bixbyite In2O3, fluorine-nitrogen pair (F_O–N_O), charge +1, spin 1/2, about C1 symmetry, nucleus: In with 5 O at 2.09 to 2.21 Å and 1 N at 2.54 Å, 2.54 Å from the atom with the most spin | r2SCAN on HSE06 geometries (remark: the isotropic part lacks core polarization) | ¹¹⁵In isotropic hyperfine constant -229 MHz | axial component of the ¹¹⁵In hyperfine tensor, (A∥ − a_iso)/2 11.1 MHz
ZnGaInO4 [P2/m, monoclinic], lithium-vacancy pair (Li_Zn–V_O), Ga and Zn ordered in rows, charge 0, spin 1/2, on the O site with 3 In and 1 Zn at a mean 2.12 Å, about Cs symmetry, nucleus: In with 5 O at 2.13 to 2.21 Å, 3.38 Å from the atom with the most spin, mean of 2 alike | HSE06 (remark: this charge is never the stable one; the isotropic part lacks core polarization) | ¹¹⁵In isotropic hyperfine constant 975 MHz | axial component of the ¹¹⁵In hyperfine tensor, (A∥ − a_iso)/2 28.3 MHz
diamond cubic Si [Fd-3m], In on Si's site next to a vacancy of Si, charge -2, spin 1/2, about C2h symmetry, nucleus: In with 6 Si at 2.81 to 2.83 Å, part of the defect, 2.83 Å from the atom with the most spin | r2SCAN on HSE06 geometries (remark: the isotropic part lacks core polarization; in a test radical the isotropic part was over 25% off the all-electron value) | ¹¹⁵In isotropic hyperfine constant -269 MHz | axial component of the ¹¹⁵In hyperfine tensor, (A∥ − a_iso)/2 5.93 MHz
zinc-blende InP [F-43m, cubic], vacancy-vacancy pair (V_In–V_P), charge -1, spin 1/2, about C3v symmetry, nucleus: In with 3 P at 2.53 to 2.54 Å, with the most spin, mean of 3 alike | DD-PBE0 on HSE06 geometries (remark: this charge is never the stable one; the isotropic part lacks core polarization) | ¹¹⁵In isotropic hyperfine constant 301 MHz | axial component of the ¹¹⁵In hyperfine tensor, (A∥ − a_iso)/2 52.3 MHz